Calculated properties

monoclinic yttrium zirconate (C2/m) by hybrid DFT (HSE06) -> volume 16 Å³ per atom
monoclinic Zn5S2SeTe2(010) surface (Cm), t_film = 4.0 Å by GAM -> ionization potential 5.7 eV
rhombohedral InGa2AlO6 (R-3), neutral vacant aluminum site (Va_{Al}), 40-atom supercell, referenced to the pure elements by hybrid DFT (HSE06) (remark: doubtful: it includes the strain energy of another functional's geometry) -> defect formation energy 14.5 eV
tetragonal Pd5BiAs (P4/mmm), neutral arsenic-on-bismuth antisite (As_{Bi}), 28-atom supercell, referenced to the pure elements by r2SCAN+SOC -> defect formation energy 0.1 eV
cubic Al5Se8(001) surface (F-43m), t_film = 5.2 Å by hybrid DFT (HSE06) -> density of states within about 0.2 eV of the Fermi level 0.300 states/eV per atom
trigonal In4P3As (P3m1), silicon-for-arsenic substitution (Si_{As}) (site 1 of 2), 1/6 substitution by DFT (PBEsol) -> substitution energy 1.4 eV
trigonal ScGaAl2O6(10-10) surface (P-3m1), t_film = 5.4 Å by vdW-DF2 (remark: doubtful: it includes the strain energy of another functional's geometry) -> surface energy 1.1 J/m²
monoclinic La3Zn8In3 (C2/m), magnesium-for-indium substitution (Mg_{In}) (8-fold site), 1/6 substitution by r2SCAN+SOC -> density of states within about 0.4 eV of the Fermi level 0.481 states/eV per atom
Sc3SiTe2 (C2/m), I substituting for Te (site 2 of 3), 1 in 12 by DFT (LDA) -> density of states within about 0.4 eV of the Fermi level 0.449 states/eV per atom
TlAlPo2 (I4/mcm) by DFT (LDA) (remark: doubtful: it includes the strain energy of another functional's geometry) -> energy of formation -0.2 eV per atom
rhombohedral CsAcTe2 (R-3m) by MS-PBEl -> hole mass (harmonic mean over directions) 0.540 m_e
rhombohedral Sr4IrO6 (R-3c), bromine-for-oxygen substitution (Br_{O}), 1/24 substitution by PBE0 -> computed gap between filled and empty levels 2.209 eV, net spin moment of the cell 3 μB, largest spin moment on one atom 0.584 μB